Compound  System  Method  Remark  Result
Si(110), with one H on each top Si atom, then modified (added H: 9.6 per nm²)  recoil ejection of H from the surface, kick along the outward normal to the H atom, which has 1 H-Si bond to the surface and is outermost, 1.25 nm² cell at 0 K  r2SCAN molecular dynamics  not checked against measurements  estimated residual outward kinetic energy of H after escape, for a recoil energy of 3.933 eV 0.08 eV; estimated residual outward kinetic energy of H after escape, for a recoil energy of 5.514 eV 1.73 eV
AlN(0001), with OH on three in four of the top Al atoms and H2O on the rest  recoil ejection of H from the surface, kick along the outward normal to the H atom, which has 1 H-O bond to the surface and is outermost, 1.00 nm² cell at 0 K  r2SCAN molecular dynamics  not checked against measurements  estimated residual outward kinetic energy of H after escape, for a recoil energy of 6.205 eV 0.22 eV; estimated residual outward kinetic energy of H after escape, for a recoil energy of 7.776 eV 1.98 eV